Crystal & System & Method & Remark & Surface excess stress per side of the slab, parallel to the 5.06 Å cell axis (negative if compressive) [N/m] \\
\hline
substrate-free ZrO₂ film with a thickness of 8 cation layers, cut parallel to the (001) plane of the polar Pca21 crystal & polar axis c, each side gains 2 H₂O for every 27 Å² cell, face names follow the film's polarization when cut & r²SCAN+rVV10 & not checked against measurements; the film left that phase as it relaxed, and what it became depends on the search & -7.55 \\